Relaxed structures from a DFT study of an In dangling bond (backed by two P and one O) near the interface of Al2O3 on In-terminated InP(001)

They can include metastable forms and reference structures, such as a clean host or a free molecule. Learned potentials proposed many of the starting structures, and made any amorphous part.

A reaction's end (Al58H4In56O98P48), relaxed in r2SCAN:
264
Lattice="11.8136 0 0 0 11.8136 0 0.3338 0.4991 31.6408" pbc="T T T"
In 6.435 5.704 -0.001
In 0.503 0.131 0.07
In 8.979 3.048 0.148
O 7.885 10.844 0.104
In 2.741 3.302 0.227
In 11.497 6.287 0.17
In 6.062 0.037 0.423
In 8.915 9.223 0.904
In 2.933 9.081 0.992
P 4.519 4.732 1.564
P 7.407 1.774 1.703
P 10.275 4.643 1.7
P 1.536 1.707 1.826
P 7.301 7.483 1.761
P 1.348 7.412 1.85
P 10.639 10.774 1.856
P 4.545 10.637 2.035
In 8.963 0.305 3.2
In 11.815 3.198 3.187
In 5.9 3.272 3.157
In 3.062 6.071 3.217
In 8.836 6.095 3.251
In 0.042 9.112 3.318
In 2.973 0.328 3.389
In 5.972 8.991 3.366
P 4.537 1.778 4.75
P 10.362 1.775 4.75
P 1.54 4.621 4.687
P 7.38 4.644 4.747
P 10.354 7.582 4.714
P 7.499 10.572 4.684
P 4.417 7.585 4.783
P 1.547 10.561 4.797
In 6 0.227 6.175
In 11.839 0.254 6.197
In 3.001 3.191 6.22
In 8.882 3.207 6.234
In 0.07 6.127 6.165
In 5.939 6.13 6.234
In 8.923 9.091 6.202
In 3.002 9.101 6.275
P 1.523 1.709 7.685
P 7.434 1.701 7.704
P 4.465 4.661 7.709
P 10.395 4.679 7.678
P 1.508 7.604 7.696
P 7.427 7.631 7.681
P 4.509 10.591 7.69
P 10.384 10.573 7.683
In 8.922 6.162 9.149
In 3.006 0.239 9.161
In 8.918 0.229 9.173
In 5.954 3.188 9.169
In 11.859 3.189 9.159
In 2.995 6.14 9.171
In 5.96 9.101 9.173
In 11.849 9.094 9.162
P 4.473 1.722 10.645
P 10.4 1.704 10.648
P 1.502 4.686 10.642
P 7.444 4.684 10.624
P 4.491 7.599 10.641
P 1.506 10.581 10.631
P 10.393 7.614 10.656
P 7.441 10.567 10.651
In 5.984 0.267 12.107
In 2.984 3.212 12.094
In 8.933 3.218 12.092
In 5.987 6.146 12.139
In 2.965 9.062 12.062
In 8.908 9.08 12.123
In 11.857 0.225 12.157
In 11.857 6.141 12.159
P 4.464 10.543 13.471
P 1.497 1.781 13.589
P 7.461 1.772 13.568
P 10.394 4.645 13.639
P 4.481 4.657 13.582
P 1.515 7.642 13.628
P 7.493 7.585 13.645
P 10.347 10.554 13.622
In 3.032 0.248 14.902
In 3.001 6.12 15.049
In 5.988 9.172 14.966
In 8.914 0.302 15.07
In 5.939 3.179 15.072
In 11.764 9.03 15.124
In 11.838 3.19 15.181
In 8.948 6.076 15.177
P 4.632 1.471 16.447
P 4.609 7.586 16.439
P 1.412 10.742 16.366
P 7.278 10.769 16.466
P 7.423 4.573 16.643
P 1.561 4.701 16.592
P 10.401 1.646 16.667
P 10.487 7.449 16.744
In 2.969 9.12 17.445
In 8.814 9.122 17.545
In 3.034 2.93 17.653
In 6.316 6.434 17.965
In 0.325 0.417 18.186
In 8.832 2.986 18.175
O 1.48 7.953 18.349
In 6.028 0.346 18.456
In 0.47 6.161 18.462
O 7.287 8.111 18.602
O 1.492 2.024 18.78
O 7.757 1.4 19.146
O 4.419 3.308 19.153
H 9.595 4.065 19.293
O 2.646 10.153 19.301
O 8.592 10.247 19.36
O 3.334 5.977 19.663
Al 1.282 8.999 19.735
O 4.287 0.675 19.752
O 5.601 10.241 19.803
O 0.664 4.588 19.908
Al 7.11 9.297 19.92
Al 4.56 4.815 19.994
O 6.036 5.819 19.966
O 11.384 9.337 19.977
O 11.515 11.782 20.111
Al 1.082 2.909 20.236
Al 10.068 10.66 20.326
Al 3.944 10.839 20.318
O 11.691 6.939 20.621
Al 4.338 2.222 20.742
Al 7.919 1.412 20.957
O 11.366 2.464 21
O 6.207 2.169 21.124
Al 3.036 6.794 21.139
O 2.225 8.318 21.086
O 2.555 2.921 21.224
O 9.485 0.449 21.335
Al 0.394 5.487 21.395
O 7.114 8.233 21.385
Al 6.154 6.712 21.536
Al 10.923 8.332 21.489
O 4.707 4.009 21.584
O 9.529 9.545 21.606
O 8.485 3.056 21.697
Al 11.331 0.799 21.805
O 3.145 10.633 21.981
Al 10.212 3.252 22.131
Al 6.646 3.67 22.123
O 2.06 5.636 22.131
O 4.49 6.897 22.134
O 7.254 11.944 22.136
O 4.225 1.159 22.341
O 10.871 4.882 22.399
O 1.2 0.895 22.548
Al 3.017 4.063 22.588
O 6.867 5.435 22.553
O 9.818 7.381 22.626
Al 2.118 9.243 22.613
Al 8.428 8.567 22.679
O 0.298 9.054 22.666
Al 5.901 1.06 22.809
Al 8.901 11.516 23.011
Al 2.809 12.113 22.999
O 10.796 11.464 23.216
O 10.925 2.288 23.442
O 6.435 2.672 23.573
Al 10.188 6.016 23.647
O 1.562 3.712 23.763
O 2.835 8.091 23.778
O 4.098 4.732 23.873
O 8.498 9.98 23.86
Al 0.988 2.026 23.957
Al 3.771 6.551 23.975
O 7.567 7.702 24.023
Al 11.726 10.217 23.972
O 8.756 1.115 24.153
O 1.745 10.332 24.223
Al 7.158 6.018 24.252
O 8.87 5.19 24.446
O 2.74 1.212 24.545
O 6.082 0.428 24.582
O 11.666 6.351 24.59
Al 7.254 1.738 24.803
Al 1.127 5.092 24.868
O 5.273 6.847 24.85
Al 10.228 1.632 25.096
Al 2.359 8.973 25.24
Al 8.132 8.952 25.291
O 12.015 1.419 25.414
Al 4.986 4.517 25.381
O 6.721 4.754 25.419
O 2.562 5.947 25.385
O 10.955 9.558 25.408
O 6.324 9.566 25.581
O 9.406 7.585 25.756
Al 8.455 4.127 25.897
Al 11.323 7.758 25.87
O 10.153 3.314 25.975
Al 5.373 8.165 26.047
Al 3.646 1.374 26.062
O 4.569 2.937 26.13
Al 6.036 11.238 26.053
O 7.761 2.497 26.251
O 3.694 8.755 26.348
O 1.207 8.31 26.375
O 9.686 0.462 26.484
O 0.997 4.272 26.453
O 4.523 11.796 26.746
O 8.556 9.721 26.896
Al 10.232 10.516 26.882
Al 0.715 0.967 26.998
O 4.467 5.306 26.998
Al 2.585 5.077 27.138
Al 11.367 3.582 27.242
O 11.067 6.527 27.197
Al 9.3 6.637 27.237
O 6.545 7.449 27.23
O 12.032 11.163 27.236
O 2.354 1.431 27.311
O 8.615 5.042 27.439
O 6.895 12.083 27.401
Al 8.384 1.282 27.589
Al 2.568 8.082 27.731
Al 4.784 3.631 27.891
O 11.503 1.986 28.047
O 1.904 6.418 28.111
Al 5.54 6.316 28.245
Al 7.641 8.853 28.252
O 3.042 3.786 28.369
O 10.787 9.416 28.416
O 4.142 7.544 28.506
Al 5.355 12.154 28.531
O 4.859 2.062 28.625
O 6.135 4.616 28.634
Al 12.061 6.125 28.558
O 6.073 9.68 28.617
O 8.823 7.467 28.661
O 8.545 2.669 28.761
O 11.642 4.423 28.823
O 1.981 9.513 28.847
Al 0.386 10.355 28.77
Al 3.038 1.914 28.941
Al 7.863 4.248 28.908
O 9.188 12.112 29.027
O 3.659 11.94 29.338
Al 10.633 1.211 29.418
Al 5.154 8.549 29.557
Al 9.995 8.392 29.68
O 11.463 7.109 29.81
O 8.457 9.535 29.767
O 6.097 7.082 29.915
O 11.773 11.7 29.895
Al 3.001 10.494 29.966
Al 8.022 11.201 29.991
O 6.423 12.02 30.013
O 1.717 2.146 30.147
Al 0.536 3.48 30.178
H 3.162 6.597 30.433
O 8.105 4.83 30.612
O 10.886 2.468 30.728
O 4.159 9.371 30.704
H 4.266 3.027 30.853
O 1.235 4.714 31.218
H 3.195 6.63 31.177
O 10.359 8.434 31.434
O 2.093 10.824 31.427

A reaction's end (Al58H4In56O98P48), relaxed in r2SCAN:
264
Lattice="11.8136 0 0 0 11.8136 0 0.3338 0.4991 31.6408" pbc="T T T"
In 6.446 5.721 0.008
In 0.532 0.162 0.065
H 3.988 1.027 0.09
In 8.976 3.048 0.149
O 7.97 10.859 0.085
In 2.707 3.559 0.203
In 11.47 6.288 0.151
In 6.127 11.781 0.477
In 8.971 9.247 0.93
In 2.95 9.078 1.005
P 4.568 4.783 1.632
P 7.427 1.764 1.722
P 10.272 4.647 1.71
P 1.62 1.791 1.756
P 1.365 7.392 1.836
P 7.34 7.507 1.768
P 10.692 10.805 1.872
P 4.578 10.601 2.074
In 9.001 0.32 3.219
In 0.04 3.212 3.169
In 5.937 3.276 3.184
In 3.083 6.102 3.263
In 8.856 6.106 3.266
In 0.082 9.111 3.314
In 3.007 0.364 3.358
In 6.008 8.973 3.404
P 10.409 1.792 4.75
P 1.558 4.63 4.699
P 10.384 7.595 4.718
P 7.531 10.581 4.696
P 4.56 1.785 4.76
P 7.411 4.654 4.77
P 4.445 7.597 4.828
P 1.584 10.588 4.776
In 6.026 0.234 6.183
In 11.871 0.259 6.196
In 3.02 3.197 6.228
In 8.922 3.217 6.24
In 0.091 6.139 6.175
In 8.953 9.099 6.213
In 5.963 6.128 6.261
In 3.025 9.135 6.283
P 1.544 1.714 7.694
P 7.464 1.712 7.705
P 4.482 4.661 7.723
P 10.421 4.69 7.691
P 1.532 7.624 7.697
P 7.454 7.639 7.691
P 4.535 10.608 7.705
P 10.413 10.583 7.687
In 3.026 0.249 9.174
In 8.94 0.234 9.176
In 5.977 3.188 9.177
In 11.88 3.194 9.167
In 3.011 6.151 9.173
In 8.942 6.168 9.161
In 5.981 9.107 9.181
In 11.869 9.101 9.17
P 1.52 4.695 10.646
P 7.462 4.689 10.63
P 4.508 7.605 10.645
P 1.524 10.588 10.639
P 4.493 1.729 10.655
P 10.417 1.71 10.654
P 10.411 7.622 10.664
P 7.462 10.575 10.655
In 6 0.268 12.113
In 2.999 3.219 12.1
In 8.947 3.221 12.098
In 6 6.149 12.144
In 2.978 9.065 12.068
In 8.921 9.085 12.13
In 11.871 0.229 12.163
In 11.871 6.144 12.165
P 4.476 10.545 13.474
P 1.509 1.787 13.593
P 7.473 1.775 13.573
P 10.405 4.649 13.643
P 4.493 4.663 13.588
P 1.527 7.645 13.633
P 7.504 7.588 13.648
P 10.359 10.558 13.627
In 3.04 0.248 14.903
In 5.995 9.171 14.97
In 8.921 0.302 15.074
In 5.949 3.18 15.076
In 3.009 6.122 15.053
In 11.772 9.03 15.129
In 11.844 3.19 15.185
In 8.957 6.078 15.181
P 4.637 1.473 16.447
P 4.613 7.589 16.445
P 1.42 10.743 16.367
P 7.283 10.769 16.467
P 7.431 4.574 16.644
P 1.567 4.702 16.593
P 10.406 1.647 16.671
P 10.494 7.45 16.748
In 2.971 9.12 17.453
In 8.816 9.12 17.547
In 3.033 2.926 17.652
In 6.318 6.428 17.966
In 0.325 0.412 18.188
In 8.834 2.984 18.18
O 1.478 7.955 18.352
In 6.024 0.343 18.455
In 0.478 6.158 18.465
O 7.288 8.108 18.6
O 1.488 2.022 18.777
O 7.752 1.399 19.144
O 4.414 3.308 19.153
H 9.59 4.063 19.3
O 2.635 10.154 19.306
O 8.583 10.246 19.359
O 4.281 0.672 19.749
O 3.317 5.974 19.667
Al 1.274 8.998 19.74
O 5.591 10.237 19.797
O 0.658 4.585 19.909
Al 7.102 9.294 19.916
Al 4.547 4.815 19.995
O 6.022 5.819 19.966
O 11.373 9.333 19.975
O 11.504 11.779 20.11
Al 1.075 2.905 20.234
Al 10.058 10.658 20.324
Al 3.937 10.837 20.319
O 11.688 6.937 20.622
Al 4.333 2.219 20.739
Al 7.907 1.41 20.956
O 11.356 2.461 20.992
O 6.198 2.168 21.122
Al 3.024 6.791 21.145
O 2.217 8.316 21.09
O 2.548 2.914 21.222
O 9.474 0.447 21.333
Al 0.383 5.483 21.396
O 7.1 8.231 21.38
Al 6.142 6.709 21.538
Al 10.912 8.33 21.488
O 4.696 4.006 21.585
O 9.518 9.546 21.606
O 8.472 3.053 21.696
Al 11.316 0.797 21.804
O 3.136 10.628 21.983
Al 10.2 3.248 22.122
Al 6.634 3.665 22.124
O 2.049 5.631 22.136
O 4.478 6.886 22.137
O 7.241 11.937 22.13
O 4.219 1.154 22.335
O 10.857 4.878 22.395
O 1.188 0.888 22.54
Al 3.009 4.055 22.587
O 6.853 5.43 22.553
O 9.8 7.377 22.614
Al 2.108 9.238 22.621
Al 8.412 8.564 22.674
O 0.286 9.05 22.666
Al 5.891 1.05 22.81
Al 8.888 11.508 23.005
Al 2.8 12.112 22.987
O 10.783 11.459 23.216
O 10.912 2.278 23.428
O 6.419 2.663 23.573
Al 10.164 6.014 23.639
O 1.545 3.705 23.749
O 2.828 8.084 23.783
Al 0.973 2.02 23.947
O 4.087 4.713 23.884
O 8.479 9.976 23.856
Al 3.76 6.538 23.98
O 7.55 7.699 24.014
Al 11.712 10.211 23.973
O 8.738 1.111 24.143
O 1.729 10.318 24.232
Al 7.132 6.018 24.254
O 8.852 5.188 24.444
O 2.731 1.208 24.532
O 6.072 0.417 24.588
O 11.645 6.356 24.575
Al 7.239 1.73 24.805
Al 1.101 5.092 24.843
O 5.265 6.845 24.845
Al 10.211 1.62 25.081
Al 2.341 8.956 25.25
Al 8.112 8.948 25.285
O 11.997 1.403 25.396
Al 4.98 4.478 25.387
O 6.707 4.743 25.416
O 2.537 5.941 25.369
O 10.932 9.55 25.404
O 6.304 9.558 25.582
O 9.379 7.583 25.751
Al 8.438 4.119 25.892
Al 11.3 7.753 25.864
Al 3.639 1.349 26.047
O 10.131 3.298 25.961
Al 5.353 8.156 26.049
O 4.588 2.895 26.141
Al 6.032 11.231 26.068
O 7.745 2.489 26.252
O 0.961 4.267 26.419
O 1.183 8.3 26.381
O 3.672 8.729 26.365
O 9.668 0.454 26.473
O 4.518 11.79 26.755
O 8.527 9.719 26.892
Al 10.207 10.508 26.88
Al 0.689 0.946 26.977
O 4.443 5.285 26.989
Al 2.553 5.064 27.106
Al 11.349 3.571 27.222
O 11.04 6.52 27.182
Al 9.276 6.631 27.23
O 6.51 7.435 27.237
O 12.008 11.147 27.229
O 2.333 1.385 27.282
O 8.602 5.031 27.435
O 6.882 12.081 27.424
Al 8.376 1.28 27.588
Al 2.544 8.057 27.747
Al 4.755 3.612 27.9
O 11.499 1.976 28.034
O 1.874 6.394 28.098
Al 7.605 8.846 28.246
O 2.987 3.734 28.275
Al 5.506 6.297 28.251
O 10.757 9.421 28.417
Al 12.03 6.118 28.547
O 4.105 7.508 28.537
O 6.119 4.601 28.62
O 6.027 9.665 28.602
Al 5.341 12.138 28.558
O 4.826 2.061 28.698
O 8.793 7.462 28.651
O 8.526 2.662 28.766
O 11.617 4.413 28.799
Al 0.367 10.347 28.766
Al 2.991 1.896 28.897
Al 7.846 4.243 28.905
O 1.95 9.491 28.863
O 9.2 12.108 29.016
O 3.625 11.914 29.316
Al 10.642 1.208 29.416
Al 5.128 8.529 29.557
Al 9.965 8.39 29.669
O 11.408 7.098 29.79
O 8.422 9.526 29.754
O 6.083 7.072 29.922
O 11.796 11.709 29.892
Al 2.979 10.475 29.972
Al 8.036 11.201 29.982
O 6.423 11.985 30.043
O 1.736 2.192 30.154
Al 0.523 3.505 30.167
H 4.107 3.925 30.498
O 8.094 4.825 30.614
O 10.892 2.473 30.722
O 4.135 9.347 30.709
H 4.656 1.868 31.149
O 1.141 4.812 31.183
O 10.367 8.46 31.418
O 2.115 10.844 31.453

A reaction's end (Al58H4In56O98P48), relaxed in r2SCAN:
264
Lattice="11.8136 0 0 0 11.8136 0 0.3338 0.4991 31.6408" pbc="T T T"
In 0.511 0.147 0.056
O 7.926 10.85 0.093
In 8.984 3.055 0.157
In 2.716 3.369 0.245
In 11.492 6.288 0.153
In 6.103 0.018 0.447
In 8.948 9.238 0.915
In 2.939 9.086 0.994
P 4.547 4.751 1.539
P 7.45 1.754 1.741
P 10.283 4.652 1.706
P 1.542 1.726 1.82
P 1.364 7.397 1.831
P 7.325 7.501 1.768
P 10.67 10.784 1.867
P 4.553 10.639 2.04
In 5.918 3.27 3.145
In 9.002 0.303 3.232
In 11.823 3.205 3.194
In 3.079 6.069 3.209
In 8.85 6.101 3.259
In 0.066 9.103 3.312
In 2.981 0.343 3.383
In 5.983 8.996 3.373
P 4.549 1.785 4.745
P 1.557 4.627 4.687
P 7.388 4.646 4.745
P 10.372 7.586 4.717
P 7.514 10.572 4.692
P 10.389 1.782 4.772
P 4.429 7.583 4.782
P 1.564 10.564 4.791
In 6.011 0.232 6.174
In 11.862 0.251 6.205
In 3.014 3.194 6.221
In 8.891 3.212 6.237
In 0.085 6.13 6.168
In 5.951 6.13 6.235
In 8.938 9.09 6.208
In 3.016 9.104 6.273
P 1.541 1.711 7.69
P 7.444 1.704 7.705
P 4.477 4.663 7.711
P 10.407 4.682 7.678
P 1.522 7.609 7.697
P 7.44 7.63 7.683
P 4.523 10.593 7.689
P 10.399 10.574 7.686
In 3.021 0.239 9.165
In 8.929 0.23 9.173
In 5.964 3.189 9.172
In 11.87 3.19 9.159
In 3.006 6.142 9.172
In 8.934 6.162 9.152
In 5.972 9.102 9.173
In 11.861 9.094 9.165
P 4.484 1.723 10.648
P 10.41 1.705 10.648
P 1.512 4.687 10.642
P 7.455 4.685 10.626
P 4.502 7.6 10.641
P 1.517 10.582 10.632
P 10.403 7.615 10.658
P 7.452 10.568 10.651
In 5.995 0.266 12.109
In 2.992 3.212 12.095
In 8.942 3.218 12.093
In 5.996 6.147 12.14
In 2.974 9.062 12.063
In 8.916 9.081 12.125
In 11.866 0.225 12.158
In 11.866 6.141 12.161
P 4.472 10.542 13.471
P 1.505 1.782 13.59
P 7.47 1.772 13.569
P 10.402 4.645 13.64
P 4.488 4.658 13.582
P 1.523 7.642 13.628
P 7.501 7.585 13.645
P 10.355 10.554 13.622
In 3.038 0.247 14.902
In 3.007 6.12 15.049
In 5.995 9.171 14.967
In 8.921 0.301 15.071
In 5.946 3.179 15.073
In 11.771 9.029 15.125
In 11.843 3.189 15.182
In 8.955 6.076 15.178
P 4.637 1.471 16.446
P 4.613 7.587 16.44
P 1.418 10.742 16.366
P 7.283 10.768 16.465
P 7.429 4.573 16.642
P 1.567 4.701 16.591
P 10.406 1.645 16.668
P 10.493 7.449 16.744
In 2.974 9.12 17.448
In 8.819 9.121 17.545
In 3.036 2.927 17.651
In 6.32 6.431 17.963
In 0.328 0.414 18.187
In 8.836 2.984 18.176
O 1.483 7.954 18.35
In 6.029 0.345 18.456
In 0.478 6.16 18.463
O 7.29 8.111 18.599
O 1.492 2.024 18.777
O 7.758 1.399 19.144
O 4.419 3.308 19.15
H 9.595 4.064 19.294
O 2.645 10.153 19.302
O 8.592 10.247 19.358
O 3.327 5.975 19.662
Al 1.282 9 19.737
O 4.287 0.674 19.751
O 5.6 10.241 19.799
O 0.662 4.587 19.907
Al 7.11 9.296 19.916
Al 4.556 4.815 19.992
O 6.031 5.82 19.963
O 11.383 9.336 19.975
O 11.515 11.781 20.112
Al 1.08 2.908 20.234
Al 10.067 10.66 20.325
Al 3.944 10.838 20.319
O 11.693 6.939 20.621
Al 4.337 2.221 20.74
Al 7.917 1.411 20.956
O 11.364 2.462 20.997
O 6.205 2.168 21.121
Al 3.032 6.793 21.139
O 2.225 8.318 21.087
O 2.553 2.918 21.221
O 9.483 0.448 21.334
Al 0.391 5.485 21.394
O 7.111 8.232 21.38
Al 6.15 6.711 21.534
Al 10.922 8.332 21.488
O 4.704 4.007 21.581
O 9.528 9.544 21.604
O 8.482 3.054 21.695
Al 11.329 0.799 21.807
O 3.145 10.632 21.983
Al 10.209 3.249 22.128
Al 6.642 3.668 22.12
O 2.057 5.634 22.131
O 4.486 6.894 22.132
O 7.251 11.942 22.133
O 4.223 1.159 22.34
O 10.867 4.88 22.397
O 1.199 0.892 22.547
O 6.863 5.433 22.549
Al 3.014 4.059 22.585
O 9.814 7.38 22.62
Al 2.117 9.241 22.616
Al 8.424 8.565 22.674
O 0.297 9.054 22.666
Al 5.898 1.056 22.808
Al 8.898 11.513 23.008
Al 2.809 12.111 22.999
O 10.794 11.462 23.216
O 10.924 2.281 23.435
O 6.431 2.668 23.57
Al 10.182 6.016 23.643
O 1.558 3.709 23.758
O 2.835 8.089 23.782
O 4.095 4.726 23.872
O 8.492 9.979 23.855
Al 0.986 2.023 23.957
Al 3.766 6.546 23.974
O 7.56 7.701 24.015
Al 11.725 10.216 23.972
O 8.752 1.115 24.147
Al 7.151 6.017 24.247
O 1.743 10.327 24.227
O 8.864 5.189 24.44
O 2.738 1.209 24.546
O 6.079 0.424 24.584
O 11.661 6.352 24.584
Al 7.25 1.734 24.801
O 5.27 6.843 24.844
Al 1.12 5.09 24.861
Al 10.224 1.627 25.09
Al 2.355 8.966 25.247
Al 8.124 8.952 25.284
O 12.012 1.416 25.412
Al 4.983 4.509 25.379
O 6.716 4.75 25.414
O 2.555 5.942 25.379
O 10.949 9.558 25.406
O 6.315 9.564 25.574
O 9.398 7.586 25.746
Al 8.449 4.125 25.89
Al 11.317 7.759 25.865
O 10.145 3.31 25.963
Al 5.366 8.162 26.041
Al 3.642 1.367 26.064
O 4.573 2.927 26.129
Al 6.034 11.235 26.057
O 7.754 2.495 26.248
O 0.987 4.267 26.443
O 1.199 8.308 26.378
O 3.687 8.739 26.359
O 9.677 0.459 26.477
O 4.519 11.79 26.751
O 8.543 9.72 26.89
Al 10.221 10.515 26.878
Al 0.711 0.965 26.997
O 4.46 5.302 26.993
Al 2.576 5.072 27.131
Al 11.357 3.578 27.232
O 11.056 6.527 27.187
Al 9.292 6.639 27.227
O 6.526 7.447 27.23
O 12.023 11.162 27.235
O 2.351 1.424 27.313
O 8.612 5.043 27.429
O 6.891 12.081 27.408
Al 8.38 1.285 27.585
Al 2.558 8.071 27.743
Al 4.78 3.627 27.884
O 11.491 1.983 28.038
O 1.889 6.408 28.102
Al 5.523 6.313 28.248
Al 7.62 8.851 28.243
O 3.035 3.775 28.349
O 10.772 9.419 28.412
Al 12.047 6.123 28.549
O 4.12 7.524 28.533
Al 5.349 12.137 28.539
O 4.863 2.059 28.635
O 6.134 4.618 28.628
O 8.808 7.467 28.649
O 6.044 9.679 28.6
O 8.542 2.675 28.754
O 11.626 4.422 28.81
Al 0.374 10.354 28.769
Al 3.028 1.922 28.948
Al 7.869 4.259 28.904
O 1.968 9.512 28.851
O 9.185 12.116 29.022
O 3.651 11.942 29.345
Al 10.63 1.215 29.417
Al 5.14 8.546 29.555
Al 9.979 8.392 29.67
O 11.44 7.106 29.797
O 8.436 9.529 29.756
O 6.101 7.091 29.913
O 11.762 11.697 29.898
Al 2.991 10.493 29.968
Al 8.027 11.199 29.985
O 6.418 11.992 30.029
O 1.679 2.141 30.128
Al 0.525 3.492 30.168
H 6.101 2.679 30.419
O 8.147 4.863 30.602
O 10.878 2.478 30.726
H 4.092 3.108 30.742
O 4.145 9.363 30.705
H 6.447 3.007 30.994
O 1.219 4.755 31.189
O 10.358 8.442 31.422
O 2.094 10.831 31.435
In 6.814 6.239 31.63
